Relaxed structures from a DFT study of O on Si's site at the single Shockley stacking fault (3,1) on (0001) in SiC (P63mc); 4H polytype

They can include metastable forms, forms that only their symmetry keeps from distorting, and reference structures, such as a clean host or a free molecule. Many lattices were held, and may come from another functional. Learned potentials proposed many of the starting structures, and made any amorphous part.

A periodic cell with the fault and a point defect at one site (144 C, 1 O and 143 Si atoms), relaxed in r2SCAN:
288
Lattice="9.2277 -5.3276 0 0 10.6552 0 -1.538 -0.8879 30.2142" pbc="T T T"
Si 4.614 -2.664 0.002
Si 7.69 -2.664 0.002
Si 0 -0.001 0.002
Si 3.076 -0.001 0.002
Si 6.152 -0.001 0.002
Si 1.538 2.663 0.002
Si 4.614 2.663 0.002
Si 7.69 2.663 0.002
Si 0 5.327 0.002
Si 3.076 5.327 0.002
Si 6.152 5.327 0.002
Si 1.538 7.991 0.002
C 4.614 -2.665 1.895
C 7.69 -2.665 1.895
C 0 -0.001 1.895
C 3.076 -0.001 1.895
C 6.152 -0.001 1.895
C 1.538 2.663 1.894
C 4.614 2.663 1.895
C 7.69 2.663 1.895
C 0 5.327 1.895
C 3.076 5.327 1.895
C 6.152 5.327 1.895
C 1.538 7.991 1.895
Si 7.689 -4.441 2.518
Si 3.076 -1.777 2.518
Si 6.152 -1.777 2.518
Si 1.538 0.887 2.517
Si 4.614 0.887 2.518
Si 7.689 0.887 2.518
Si 0 3.551 2.517
Si 3.076 3.551 2.517
Si 6.152 3.551 2.518
Si 1.538 6.215 2.518
Si 4.614 6.215 2.518
Si 0 8.878 2.518
C 7.689 -4.441 4.405
C 3.076 -1.778 4.406
C 6.151 -1.778 4.406
C 1.538 0.887 4.403
C 4.614 0.886 4.404
C 7.688 0.888 4.405
C -0.001 3.551 4.404
C 3.076 3.551 4.404
C 6.152 3.55 4.406
C 1.538 6.214 4.405
C 4.614 6.215 4.405
C -0.001 8.878 4.406
Si 6.152 -3.553 5.037
Si 1.537 -0.889 5.034
Si 4.613 -0.889 5.036
Si 7.688 -0.888 5.035
Si -0.001 1.775 5.032
Si 3.076 1.775 5.032
Si 6.15 1.774 5.037
Si 1.537 4.438 5.034
Si 4.615 4.439 5.035
Si 7.689 4.438 5.036
Si -0.001 7.101 5.036
Si 3.076 7.101 5.036
C 6.154 -3.553 6.933
C 1.537 -0.889 6.927
C 4.612 -0.89 6.931
C 7.686 -0.887 6.926
C -0.002 1.776 6.923
C 3.076 1.776 6.922
C 6.148 1.774 6.933
C 1.537 4.437 6.926
C 4.616 4.44 6.927
C 7.69 4.437 6.931
C -0.001 7.099 6.93
C 3.075 7.099 6.93
Si 3.074 -1.781 7.549
Si 1.537 0.893 7.539
Si -0.004 3.552 7.548
Si 3.078 3.552 7.548
Si 0.001 8.874 7.548
Si 7.694 -4.441 7.554
Si 6.152 -1.777 7.555
Si 4.608 0.886 7.554
Si 7.686 0.886 7.556
Si 6.15 3.551 7.555
Si 1.537 6.209 7.554
Si 4.616 6.213 7.556
C 7.702 -4.443 9.447
C 3.071 -1.783 9.435
C 6.151 -1.776 9.443
C 1.537 0.902 9.425
C 4.6 0.885 9.448
C 7.682 0.887 9.446
C -0.008 3.554 9.427
C 3.082 3.554 9.427
C 6.151 3.551 9.443
C 1.537 6.205 9.443
C 4.62 6.215 9.446
C 0.003 8.872 9.434
Si 0.028 -0.003 10.047
Si 3.046 -0.003 10.047
Si 4.613 -2.663 10.07
Si 7.695 -2.662 10.072
Si 6.138 0 10.074
Si 1.537 2.68 10.071
Si 4.607 2.666 10.072
Si 7.689 2.665 10.07
Si -0.007 5.322 10.075
Si 3.081 5.322 10.075
Si 6.165 5.328 10.074
Si 1.537 7.978 10.068
C 1.537 2.868 11.901
C 4.611 -2.651 11.965
C 7.694 -2.654 11.967
C 0.138 -0.035 11.951
C 2.936 -0.035 11.951
C 6.092 0.009 11.969
C 4.608 2.674 11.967
C 7.691 2.677 11.965
C -0.029 5.342 11.97
C 3.103 5.342 11.97
C 6.21 5.337 11.97
C 1.537 7.958 11.964
O 1.538 0.568 12.439
Si 7.775 -4.418 12.6
Si 3.051 -1.808 12.599
Si 6.145 -1.769 12.593
Si 4.527 0.909 12.6
Si 7.659 0.899 12.593
Si -0.003 3.56 12.6
Si 3.077 3.559 12.6
Si 6.157 3.559 12.593
Si 1.537 6.195 12.591
Si 4.643 6.226 12.593
Si 0.024 8.848 12.599
C 7.704 -4.436 14.48
C 3.071 -1.781 14.481
C 6.149 -1.771 14.48
C 4.598 0.892 14.48
C 7.679 0.892 14.48
C -0.006 3.562 14.487
C 3.081 3.562 14.487
C 6.153 3.557 14.48
C 1.537 6.211 14.48
C 4.623 6.22 14.48
C 0.003 8.874 14.481
C 1.537 0.888 14.69
Si 6.158 -3.547 15.103
Si 1.537 -0.901 15.115
Si 4.607 -0.887 15.104
Si 7.685 -0.882 15.108
Si -0.005 1.793 15.111
Si 3.08 1.793 15.111
Si 6.144 1.781 15.103
Si 1.538 4.44 15.111
Si 4.617 4.446 15.109
Si 7.695 4.441 15.104
Si -0.002 7.098 15.106
Si 3.077 7.098 15.106
C 6.154 -3.549 16.993
C 1.538 -0.897 17.01
C 4.611 -0.886 16.993
C 7.686 -0.884 16.997
C -0.004 1.784 17.01
C 3.08 1.784 17.01
C 6.149 1.779 16.993
C 1.538 4.441 16.999
C 4.617 4.444 16.997
C 7.692 4.442 16.992
C -0.001 7.102 16.994
C 3.076 7.102 16.994
Si 4.614 -2.663 17.623
Si 7.685 -2.658 17.631
Si 0.001 0.002 17.627
Si 3.074 0.002 17.627
Si 6.149 0.003 17.625
Si 1.538 2.667 17.632
Si 4.618 2.67 17.632
Si 7.69 2.665 17.623
Si -0.002 5.328 17.627
Si 3.077 5.328 17.627
Si 6.154 5.331 17.625
Si 1.538 7.985 17.631
C 4.614 -2.663 19.517
C 7.688 -2.661 19.523
C 0 0.001 19.521
C 3.077 0.001 19.521
C 6.151 0.003 19.519
C 1.538 2.666 19.524
C 4.616 2.667 19.523
C 7.69 2.665 19.517
C -0.001 5.328 19.52
C 3.077 5.328 19.52
C 6.153 5.33 19.518
C 1.538 7.989 19.523
Si 6.151 -3.55 20.149
Si 1.538 -0.887 20.148
Si 4.614 -0.887 20.148
Si 7.689 -0.885 20.15
Si 0 1.778 20.149
Si 3.077 1.778 20.15
Si 6.153 1.778 20.149
Si 1.538 4.441 20.15
Si 4.616 4.442 20.149
Si 7.69 4.441 20.148
Si -0.001 7.104 20.149
Si 3.077 7.104 20.149
C 6.152 -3.551 22.042
C 1.539 -0.887 22.041
C 4.615 -0.887 22.041
C 7.69 -0.886 22.042
C 0 1.777 22.042
C 3.077 1.777 22.042
C 6.153 1.777 22.042
C 1.539 4.441 22.042
C 4.615 4.441 22.042
C 7.69 4.44 22.041
C 0 7.104 22.042
C 3.077 7.104 22.042
Si 4.614 -2.663 22.666
Si 7.69 -2.663 22.666
Si 0.001 0.001 22.665
Si 3.076 0.001 22.665
Si 6.152 0.001 22.666
Si 1.539 2.665 22.666
Si 4.615 2.665 22.666
Si 7.69 2.665 22.666
Si 0 5.329 22.666
Si 3.077 5.329 22.666
Si 6.153 5.329 22.666
Si 1.538 7.992 22.665
C 4.614 -2.663 24.553
C 7.69 -2.663 24.552
C 0.001 0 24.552
C 3.077 0 24.552
C 6.152 0.001 24.552
C 1.539 2.664 24.553
C 4.615 2.664 24.553
C 7.69 2.664 24.553
C 0 5.328 24.553
C 3.077 5.328 24.553
C 6.153 5.328 24.552
C 1.539 7.992 24.552
Si 7.69 -4.439 25.183
Si 3.076 -1.775 25.183
Si 6.152 -1.775 25.183
Si 1.538 0.888 25.183
Si 4.614 0.888 25.183
Si 7.69 0.888 25.183
Si 0.001 3.552 25.183
Si 3.076 3.552 25.183
Si 6.153 3.552 25.183
Si 1.539 6.216 25.183
Si 4.614 6.216 25.183
Si 0.001 8.88 25.183
C 7.69 -4.439 27.076
C 3.076 -1.776 27.076
C 6.152 -1.776 27.076
C 1.538 0.888 27.076
C 4.614 0.888 27.076
C 7.69 0.888 27.076
C 0 3.552 27.076
C 3.076 3.552 27.076
C 6.152 3.552 27.076
C 1.538 6.216 27.076
C 4.614 6.216 27.076
C 0 8.879 27.076
Si 4.614 -2.664 27.699
Si 7.69 -2.664 27.699
Si 0 0 27.699
Si 3.076 0 27.699
Si 6.152 0 27.699
Si 1.538 2.664 27.699
Si 4.614 2.664 27.699
Si 7.69 2.664 27.699
Si 0 5.328 27.699
Si 3.076 5.328 27.699
Si 6.152 5.328 27.699
Si 1.538 7.991 27.699
C 4.614 -2.664 29.586
C 7.69 -2.664 29.586
C 0 -0.001 29.586
C 3.076 0 29.586
C 6.152 0 29.586
C 1.538 2.663 29.586
C 4.614 2.663 29.586
C 7.69 2.663 29.586
C 0 5.327 29.586
C 3.076 5.327 29.586
C 6.152 5.327 29.586
C 1.538 7.991 29.586

A periodic cell with the fault and a point defect at one site (144 C, 1 O and 143 Si atoms), relaxed in r2SCAN:
288
Lattice="9.2277 -5.3276 0 0 10.6552 0 -1.538 -0.8879 30.2142" pbc="T T T"
Si 7.683 -2.663 0
Si 3.07 0.001 0
Si 6.146 0.001 0
Si 9.221 0.001 0.001
Si 1.532 2.665 0
Si 4.608 2.665 0
Si 7.684 2.665 0
Si 3.07 5.329 0
Si 6.145 5.328 0
Si 9.222 5.329 0
Si 1.532 7.993 0
Si 4.607 7.992 0
C 4.603 -2.661 1.894
C 7.679 -2.661 1.894
C -0.01 0.003 1.894
C 3.066 0.003 1.894
C 6.141 0.003 1.894
C 1.528 2.667 1.894
C 4.604 2.666 1.894
C 7.68 2.667 1.894
C -0.01 5.331 1.895
C 3.066 5.33 1.894
C 6.141 5.33 1.895
C 1.528 7.995 1.894
Si 7.679 -4.437 2.518
Si 3.065 -1.772 2.519
Si 6.14 -1.772 2.518
Si 1.528 0.891 2.518
Si 4.603 0.891 2.519
Si 7.678 0.892 2.519
Si -0.011 3.555 2.518
Si 3.065 3.554 2.519
Si 6.141 3.554 2.519
Si 1.528 6.219 2.519
Si 4.602 6.219 2.519
Si -0.01 8.883 2.519
C 7.675 -4.435 4.405
C 3.061 -1.769 4.408
C 6.135 -1.769 4.406
C 1.524 0.893 4.406
C 4.598 0.893 4.408
C 7.673 0.894 4.407
C -0.015 3.557 4.405
C 3.062 3.557 4.407
C 6.137 3.556 4.407
C 1.524 6.222 4.407
C 4.597 6.222 4.407
C -0.014 8.885 4.407
Si 6.136 -3.545 5.035
Si 1.523 -0.882 5.04
Si 4.597 -0.881 5.042
Si 7.673 -0.882 5.036
Si -0.014 1.781 5.036
Si 3.061 1.781 5.039
Si 6.133 1.78 5.042
Si 1.523 4.446 5.037
Si 4.599 4.447 5.037
Si 7.674 4.444 5.037
Si -0.016 7.108 5.037
Si 3.06 7.113 5.042
C 6.132 -3.542 6.927
C 1.519 -0.878 6.935
C 4.592 -0.879 6.939
C 7.668 -0.88 6.927
C -0.018 1.783 6.928
C 3.056 1.783 6.935
C 6.126 1.781 6.94
C 1.521 4.448 6.93
C 7.672 4.446 6.929
C 4.597 4.451 6.929
C -0.02 7.108 6.929
C 3.056 7.119 6.94
Si 7.669 -4.43 7.548
Si -0.022 3.56 7.548
Si 3.055 -1.758 7.573
Si 6.132 -1.767 7.555
Si 1.518 0.897 7.557
Si 4.585 0.893 7.573
Si 7.668 0.894 7.556
Si 3.061 3.561 7.552
Si 6.133 3.56 7.557
Si 1.518 6.223 7.557
Si 4.595 6.227 7.556
Si -0.018 8.883 7.552
C 7.663 -4.425 9.428
C 6.128 -1.765 9.443
C 7.663 0.896 9.442
C -0.029 3.564 9.428
C 3.064 3.561 9.433
C 6.133 3.562 9.444
C 1.517 6.223 9.444
C 4.592 6.23 9.442
C -0.016 8.881 9.433
C 3.05 -1.747 9.475
C 1.504 0.905 9.459
C 4.573 0.892 9.475
Si 7.669 -2.655 10.064
Si 4.591 -2.649 10.077
Si -0.034 0.008 10.068
Si 3.011 0.034 10.136
Si 6.126 0.008 10.077
Si 1.512 2.686 10.068
Si 4.595 2.675 10.078
Si 7.673 2.672 10.072
Si -0.023 5.334 10.069
Si 3.058 5.334 10.072
Si 6.132 5.34 10.069
Si 1.517 7.998 10.078
C -0.183 -0.099 11.897
C 1.53 2.87 11.896
C 7.669 -2.654 11.957
C 4.597 -2.647 11.97
C 6.127 0.002 11.969
C 4.608 2.672 11.973
C 7.671 2.655 11.966
C -0.026 5.342 11.961
C 3.072 5.345 11.965
C 6.125 5.339 11.962
C 1.525 7.988 11.973
C 3.035 0.02 12.109
Si 7.676 -4.427 12.58
Si 3.056 -1.798 12.623
Si 6.139 -1.771 12.589
Si 4.62 0.912 12.623
Si 7.671 0.889 12.589
Si -0.02 3.554 12.58
Si 3.077 3.561 12.591
Si 6.149 3.562 12.586
Si 1.525 6.209 12.586
Si 4.602 6.227 12.589
Si -0.01 8.87 12.591
O 1.796 0.735 12.814
C 1.646 0.823 14.406
C 7.705 -4.449 14.462
C 3.096 -1.81 14.495
C 6.163 -1.785 14.476
C 4.651 0.884 14.495
C 7.704 0.877 14.478
C 0.013 3.54 14.462
C 3.091 3.545 14.477
C 6.166 3.546 14.476
C 1.548 6.202 14.477
C 4.628 6.205 14.478
C 0.011 8.866 14.476
Si 0.039 1.751 15.019
Si 6.168 -3.561 15.098
Si 1.562 -0.935 15.094
Si 4.631 -0.901 15.107
Si 7.704 -0.901 15.098
Si 3.126 1.774 15.094
Si 6.18 1.772 15.11
Si 1.549 4.426 15.096
Si 4.63 4.432 15.101
Si 7.705 4.433 15.096
Si 0.013 7.09 15.101
Si 3.091 7.077 15.11
C 0.04 1.751 16.937
C 6.17 -3.564 16.984
C 1.555 -0.899 16.981
C 4.63 -0.9 16.991
C 7.708 -0.901 16.984
C 3.092 1.763 16.981
C 6.172 1.767 16.995
C 1.552 4.428 16.985
C 4.629 4.429 16.989
C 7.705 4.43 16.985
C 0.015 7.093 16.989
C 3.092 7.087 16.995
Si 4.632 -2.677 17.619
Si 7.717 -2.682 17.594
Si 0.018 -0.012 17.605
Si 3.092 -0.012 17.616
Si 6.17 -0.012 17.619
Si 1.556 2.65 17.605
Si 4.632 2.654 17.618
Si 7.707 2.656 17.621
Si 0.016 5.316 17.617
Si 3.09 5.313 17.621
Si 6.168 5.316 17.617
Si 1.554 7.978 17.618
C 4.628 -2.674 19.51
C 7.71 -2.677 19.495
C 0.013 -0.008 19.502
C 3.089 -0.009 19.508
C 6.166 -0.01 19.51
C 1.55 2.653 19.502
C 4.626 2.654 19.51
C 7.703 2.656 19.512
C 0.013 5.319 19.509
C 3.088 5.317 19.512
C 6.164 5.318 19.509
C 1.551 7.984 19.51
Si 6.168 -3.561 20.135
Si 1.55 -0.895 20.138
Si 4.626 -0.897 20.139
Si 7.704 -0.9 20.135
Si 0.014 1.766 20.136
Si 3.087 1.767 20.138
Si 6.165 1.767 20.14
Si 1.549 4.429 20.138
Si 4.626 4.43 20.14
Si 7.703 4.432 20.138
Si 0.013 7.095 20.14
Si 3.089 7.094 20.14
C 6.162 -3.558 22.029
C 1.546 -0.894 22.031
C 4.622 -0.894 22.032
C 7.698 -0.896 22.029
C 0.009 1.769 22.03
C 3.084 1.77 22.031
C 6.16 1.769 22.033
C 1.546 4.432 22.032
C 4.623 4.433 22.033
C 7.699 4.434 22.032
C 0.009 7.097 22.033
C 3.085 7.097 22.033
Si 4.622 -2.67 22.656
Si 7.698 -2.67 22.657
Si 0.008 -0.006 22.657
Si 3.083 -0.006 22.657
Si 6.16 -0.007 22.657
Si 1.545 2.657 22.657
Si 4.622 2.657 22.658
Si 7.698 2.658 22.657
Si 0.008 5.32 22.657
Si 3.084 5.321 22.657
Si 6.16 5.322 22.656
Si 1.546 7.985 22.657
C 4.618 -2.668 24.544
C 7.694 -2.668 24.544
C 0.004 -0.004 24.545
C 3.08 -0.004 24.545
C 6.156 -0.004 24.544
C 1.542 2.66 24.545
C 4.618 2.66 24.545
C 7.694 2.66 24.545
C 0.004 5.323 24.544
C 3.08 5.324 24.545
C 6.156 5.324 24.544
C 1.542 7.988 24.545
Si 7.693 -4.443 25.177
Si 3.079 -1.779 25.176
Si 6.155 -1.78 25.176
Si 1.541 0.884 25.177
Si 4.617 0.884 25.176
Si 7.693 0.884 25.176
Si 0.003 3.548 25.177
Si 3.079 3.548 25.177
Si 6.155 3.549 25.176
Si 1.541 6.212 25.176
Si 4.617 6.212 25.176
Si 0.003 8.876 25.176
C 7.689 -4.441 27.07
C 3.075 -1.778 27.07
C 6.151 -1.778 27.07
C 1.537 0.886 27.071
C 4.613 0.886 27.07
C 7.689 0.886 27.07
C -0.001 3.55 27.07
C 3.075 3.55 27.07
C 6.151 3.55 27.07
C 1.537 6.214 27.07
C 4.613 6.214 27.07
C -0.001 8.878 27.07
Si 4.612 -2.665 27.695
Si 7.688 -2.665 27.695
Si -0.002 -0.001 27.695
Si 3.074 -0.001 27.695
Si 6.15 -0.001 27.695
Si 1.536 2.662 27.695
Si 4.612 2.662 27.695
Si 7.688 2.663 27.695
Si -0.002 5.326 27.695
Si 3.074 5.326 27.695
Si 6.15 5.326 27.695
Si 1.536 7.99 27.695
C 4.608 -2.663 29.582
C 7.684 -2.663 29.583
C -0.005 0.001 29.583
C 3.071 0.001 29.582
C 6.146 0.001 29.583
C 1.533 2.664 29.583
C 4.608 2.664 29.583
C 7.684 2.664 29.583
C -0.006 5.328 29.583
C 3.07 5.328 29.582
C 6.146 5.328 29.583
C 1.532 7.992 29.582

A periodic cell with the fault and a point defect at one site (144 C, 1 O and 143 Si atoms), relaxed in r2SCAN:
288
Lattice="9.2277 -5.3276 0 0 10.6552 0 -1.538 -0.8879 30.2142" pbc="T T T"
Si 7.69 -2.668 0.002
Si 3.076 -0.004 0.002
Si 6.152 -0.004 0.002
Si 1.538 2.66 0.002
Si 4.614 2.66 0.002
Si 7.689 2.659 0.002
Si 0 5.323 0.002
Si 3.076 5.323 0.002
Si 6.152 5.324 0.002
Si 1.538 7.987 0.002
Si 4.614 7.987 0.002
Si 0 10.651 0.002
C 4.614 -2.673 1.896
C 7.69 -2.672 1.896
C 0 -0.009 1.896
C 3.076 -0.009 1.895
C 6.151 -0.009 1.896
C 1.538 2.655 1.896
C 4.613 2.655 1.896
C 7.689 2.655 1.896
C 0 5.318 1.895
C 3.076 5.318 1.895
C 6.152 5.319 1.896
C 1.538 7.982 1.896
Si 7.69 -4.449 2.521
Si 3.076 -1.785 2.52
Si 6.152 -1.785 2.521
Si 1.538 0.879 2.52
Si 4.613 0.879 2.521
Si 7.689 0.877 2.521
Si 0 3.542 2.521
Si 3.075 3.542 2.521
Si 6.151 3.543 2.521
Si 1.538 6.205 2.52
Si 4.614 6.205 2.521
Si 0 8.87 2.52
C 7.69 -4.452 4.408
C 3.076 -1.79 4.407
C 6.153 -1.789 4.409
C 1.538 0.875 4.407
C 4.613 0.875 4.408
C 7.69 0.872 4.408
C 0.001 3.538 4.409
C 3.075 3.538 4.409
C 6.15 3.539 4.409
C 1.538 6.2 4.408
C 4.613 6.2 4.408
C 0 8.865 4.407
Si 6.15 -3.566 5.039
Si 1.538 -0.901 5.037
Si 4.614 -0.902 5.039
Si 7.692 -0.905 5.044
Si 0 1.762 5.041
Si 3.075 1.762 5.041
Si 6.153 1.762 5.039
Si 1.538 4.424 5.044
Si 4.611 4.423 5.044
Si 7.689 4.426 5.039
Si 0 7.088 5.037
Si 3.075 7.088 5.037
C 6.148 -3.57 6.93
C 1.538 -0.905 6.93
C 4.614 -0.905 6.931
C 7.695 -0.911 6.942
C 0.001 1.757 6.937
C 3.074 1.757 6.936
C 6.155 1.758 6.93
C 1.538 4.418 6.94
C 4.608 4.417 6.942
C 7.689 4.423 6.931
C 0.001 7.083 6.928
C 3.075 7.083 6.928
Si 3.075 -1.797 7.55
Si 0 8.858 7.55
Si 7.686 -4.455 7.554
Si 6.151 -1.795 7.558
Si 1.538 0.868 7.559
Si 4.617 0.872 7.554
Si 7.692 0.868 7.557
Si 0.007 3.526 7.575
Si 3.068 3.526 7.575
Si 6.152 3.533 7.559
Si 1.538 6.196 7.557
Si 4.611 6.195 7.557
C 7.685 -4.453 9.435
C 3.074 -1.805 9.43
C 6.15 -1.795 9.446
C 4.618 0.875 9.434
C 7.694 0.863 9.443
C 6.153 3.532 9.446
C 1.538 6.191 9.444
C 4.609 6.191 9.443
C 0.002 8.85 9.43
C 1.538 0.852 9.46
C 0.014 3.517 9.477
C 3.061 3.516 9.477
Si 4.61 -2.686 10.071
Si 7.687 -2.684 10.08
Si -0.008 -0.031 10.07
Si 3.084 -0.031 10.07
Si 6.15 -0.017 10.074
Si 1.538 2.592 10.138
Si 4.616 2.644 10.08
Si 7.693 2.642 10.071
Si 0.004 5.303 10.079
Si 3.072 5.303 10.078
Si 6.153 5.311 10.074
Si 1.538 7.971 10.066
C -0.176 -0.107 11.898
C 3.252 -0.108 11.898
C 4.615 -2.691 11.963
C 7.683 -2.671 11.975
C 6.167 -0.01 11.967
C 7.688 2.636 11.963
C 4.62 2.656 11.975
C 0.008 5.307 11.971
C 3.067 5.307 11.971
C 6.136 5.317 11.967
C 1.538 7.97 11.959
C 1.537 2.621 12.111
Si 7.678 -4.441 12.593
Si 3.07 -1.792 12.581
Si 6.142 -1.782 12.588
Si 4.625 0.886 12.593
Si 7.696 0.874 12.591
Si -0.027 3.547 12.624
Si 3.102 3.547 12.624
Si 6.161 3.546 12.588
Si 1.538 6.204 12.59
Si 4.607 6.201 12.591
Si 0.006 8.863 12.581
O 1.537 1.19 12.818
C 1.538 1.016 14.406
C 7.685 -4.421 14.478
C 3.074 -1.756 14.464
C 6.147 -1.759 14.478
C 4.618 0.906 14.478
C 7.69 0.908 14.479
C -0.018 3.588 14.497
C 3.093 3.588 14.497
C 6.156 3.569 14.478
C 1.538 6.231 14.477
C 4.613 6.235 14.479
C 0.001 8.899 14.464
Si 1.538 -0.839 15.02
Si 6.148 -3.532 15.103
Si 4.61 -0.869 15.098
Si 7.676 -0.86 15.112
Si -0.026 1.822 15.096
Si 3.101 1.822 15.096
Si 6.155 1.796 15.103
Si 1.538 4.463 15.109
Si 4.627 4.468 15.112
Si 7.693 4.459 15.098
Si 0.003 7.125 15.099
Si 3.073 7.125 15.099
C 1.538 -0.838 16.938
C 6.152 -3.531 16.991
C 4.612 -0.868 16.986
C 7.686 -0.864 16.996
C 0.001 1.799 16.982
C 3.074 1.799 16.982
C 6.152 1.796 16.991
C 1.538 4.462 16.993
C 4.618 4.464 16.996
C 7.691 4.46 16.986
C 0 7.128 16.986
C 3.075 7.128 16.985
Si 4.614 -2.642 17.618
Si 7.687 -2.641 17.62
Si 0.001 0.024 17.607
Si 3.075 0.024 17.607
Si 6.148 0.021 17.622
Si 1.538 2.686 17.617
Si 4.616 2.686 17.62
Si 7.69 2.685 17.618
Si 6.155 5.349 17.622
Si 0 5.351 17.621
Si 3.076 5.352 17.621
Si 1.538 8.027 17.596
C 4.615 -2.646 19.511
C 7.691 -2.646 19.512
C 0.002 0.018 19.503
C 3.074 0.018 19.504
C 6.15 0.018 19.514
C 1.538 2.682 19.51
C 4.613 2.681 19.512
C 7.689 2.682 19.511
C 0 5.347 19.512
C 3.076 5.347 19.512
C 6.154 5.345 19.514
C 1.538 8.018 19.497
Si 6.152 -3.535 20.142
Si 1.538 -0.868 20.137
Si 4.612 -0.871 20.14
Si 7.69 -0.87 20.142
Si 0.001 1.792 20.139
Si 3.075 1.792 20.139
Si 6.152 1.793 20.142
Si 1.538 4.457 20.141
Si 4.614 4.458 20.142
Si 7.692 4.457 20.14
Si 0.002 7.124 20.136
Si 3.074 7.124 20.136
C 6.152 -3.539 22.035
C 1.538 -0.875 22.031
C 4.613 -0.875 22.033
C 7.69 -0.875 22.034
C 0 1.788 22.033
C 3.076 1.788 22.033
C 6.152 1.789 22.035
C 1.538 4.452 22.034
C 4.614 4.453 22.034
C 7.691 4.453 22.033
C 0.002 7.118 22.031
C 3.075 7.117 22.031
Si 4.613 -2.651 22.658
Si 7.69 -2.652 22.659
Si 0.001 0.012 22.659
Si 3.076 0.012 22.659
Si 6.152 0.012 22.659
Si 1.538 2.675 22.659
Si 4.614 2.676 22.659
Si 7.691 2.676 22.658
Si 0.001 5.34 22.658
Si 3.076 5.34 22.658
Si 6.152 5.34 22.659
Si 1.538 8.004 22.658
C 4.614 -2.656 24.546
C 7.69 -2.656 24.546
C 0.001 0.008 24.546
C 3.076 0.008 24.546
C 6.152 0.008 24.546
C 1.538 2.671 24.546
C 4.614 2.671 24.547
C 7.691 2.671 24.546
C 0 5.336 24.546
C 3.076 5.336 24.546
C 6.152 5.335 24.546
C 1.538 7.999 24.546
Si 7.69 -4.433 25.178
Si 3.076 -1.769 25.178
Si 6.152 -1.769 25.178
Si 1.538 0.895 25.178
Si 4.614 0.895 25.178
Si 7.69 0.895 25.178
Si 0 3.559 25.178
Si 3.076 3.559 25.178
Si 6.152 3.558 25.178
Si 1.538 6.223 25.178
Si 4.614 6.222 25.178
Si 0 8.886 25.178
C 7.69 -4.437 27.072
C 3.076 -1.774 27.072
C 6.152 -1.774 27.072
C 1.538 0.89 27.072
C 4.614 0.89 27.072
C 7.69 0.89 27.072
C 0 3.554 27.072
C 3.076 3.554 27.072
C 6.152 3.554 27.072
C 1.538 6.218 27.072
C 4.614 6.218 27.072
C 0 8.881 27.072
Si 4.614 -2.662 27.697
Si 7.69 -2.662 27.696
Si 0 0.001 27.697
Si 3.076 0.001 27.697
Si 6.152 0.001 27.697
Si 1.538 2.665 27.696
Si 4.614 2.665 27.697
Si 7.69 2.665 27.697
Si 0 5.329 27.696
Si 3.076 5.329 27.697
Si 6.152 5.329 27.696
Si 1.538 7.993 27.697
C 4.614 -2.667 29.584
C 7.69 -2.667 29.584
C 0 -0.003 29.584
C 3.076 -0.003 29.584
C 6.152 -0.003 29.584
C 1.538 2.661 29.584
C 4.614 2.66 29.584
C 7.69 2.66 29.584
C 0 5.324 29.584
C 3.076 5.324 29.584
C 6.152 5.324 29.584
C 1.538 7.988 29.584
